DFT results

## SrInClBr2 (P21/m), +2.4% biaxial strain in the (001) plane, other dimensions held
DFT-r2SCAN results
static dielectric constant: 11

## Hf2BiNaO6 (R3), +3% [11-20] uniaxial strain, lateral dimensions fixed
DFT-PBEsol results
static dielectric constant: 36

## Mg2SiO4 (Cmc21), at 5 GPa
r2SCAN+D3(BJ) results
static dielectric constant: 13
observed: Mg2SiO4 (forsterite, Pnma) at ambient pressure: static permittivity = 6.2 (298 K)

## Sc3K3Se2STe3 (Cm), ε_[100] = +1.6%, uniaxial
DFT-PBEsol results
remark: doubtful
static dielectric constant: 17

## PbMgCs2Se4 (I-42m)
DFT-PBEsol results
remark: doubtful
static dielectric constant: 9

## phenacite-type germanium(IV) nitride, under biaxial strain of -3% in the (10-10) plane, other dimensions fixed
DFT-PBEsol results
static dielectric constant: 11
observed: Ge3N4 (phase not stated): static permittivity = 6.5 (film)

## R-niobium(V) oxide (C2/m), ε_[010] = -1%, uniaxial
DFT-r2SCAN results
static dielectric constant: 20
observed: unstrained Nb2O5 (amorphous): static permittivity = 41.4 (ac value)

## ScO2 (C2/m)
DFT-PBEsol results
static dielectric constant: 13

## CdGa4P4S (R3m)
DFT-PBEsol results
static dielectric constant: 12

## Ca2Si3O8 (C2/m)
DFT-r2SCAN results
static dielectric constant: 10

## barium fluorosilicate (Fm-3m)
N12 results
static dielectric constant: 5

## GaGe3C3N (Pm), on the lattice of GaSi3C3N
DFT-r2SCAN results
static dielectric constant: 10

## calcium disulfide (Immm)
N12 results
static dielectric constant: 12

## AgLuFr2Br6 (Fm-3m), +1.5% [110] uniaxial strain, lateral dimensions fixed
DFT-r2SCAN results
static dielectric constant: 9

## scandium aluminate (R32)
DFT-PBEsol results
static dielectric constant: 16

## Sc4LaBi3O12 (P1)
DFT-r2SCAN results
static dielectric constant: 36

## HfAg2LiNaS4 (P-42m)
DFT-r2SCAN results
static dielectric constant: 6

## CaSiF6 (Fm-3m), on the lattice of CaTiF6
DFT-r2SCAN results
static dielectric constant: 6

## BaPbWO6 (P312), at 2 GPa
DFT-r2SCAN results
static dielectric constant: 24

## HfCaGeO5 (C2/c), ε_biax = +2% in the (001) plane
DFT-PBEsol results
static dielectric constant: 20

## Bi2RbNaS4 (C2)
DFT-PBEsol results
static dielectric constant: 30

## PbCaKRbO4 (P2/m)
DFT-PBEsol results
remark: doubtful
static dielectric constant: 16

## TlMgRbF4 (I4mm), ε_biax = -1.2% in the (001) plane
r2SCAN+D4 results
static dielectric constant: 12

## Zn4CaS5 (I-4m2)
DFT-r2SCAN results
static dielectric constant: 9